First-principles data

## ZnHgTe2 (P-4m2)
Stillinger-Weber (force field) results
E_mix (ref. ZnTe and HgTe, both F-43m): 8.040 meV atom⁻¹

## Cs2AgBiCl6 double perovskite (Fm-3m)
WC results
remark: doubtful: it includes the strain energy of another functional's geometry
formation enthalpy: -1.38 eV per atom

## MgO2Zn (P-6m2), uniaxial strain ε = -2% along [1-100]
rigid-ion Morse (force field) results
remark: without LO-TO splitting
highest Γ-point phonon frequency: 632 cm⁻¹

## NiAs-type ScTe (P6_3/mmc), uniaxial strain ε = -1.2% along [0001]
PBEsol results
a: 4.065 Å
c-axis lattice parameter: 6.856 Å
calculated density: 5.840 g/cm³
average nearest-neighbor distance: 2.906 Å
min. Te–1NN distance: 2.906 Å
first-shell Te bond distance (max.): 2.906 Å
measured: unstrained ScTe (NiAs type, P63/mmc): a = 4.12, c = 6.748 Å; unstrained ScTe (hexagonal, P63/mmc): density 5.65 g/cm³ (298 K)

## ZrVN (P4/nmm), on the lattice of TaVN
PBEsol results
e-ph resistivity at 300 K (I ∥ ab): 12.46 micro-ohm cm
c-axis electron-phonon resistivity at 300 K: 22.78 micro-ohm cm
EPC constant λ: 0.382
electronic mean free path ℓ at 300 K: 7.732 nm

## IrO2 (P4_2/mnm), at a pressure of 3 GPa
RPBE results
mean density of states in a window of roughly ±0.2 eV centred on E_F: 0.506 states/eV per atom

## TaNbMo2 (Fm-3m)
PBEsol results
incompressibility: 241 GPa

## CN2NbTi2 (P3m1)
r2SCAN results
theoretical energy gap: 0.00 eV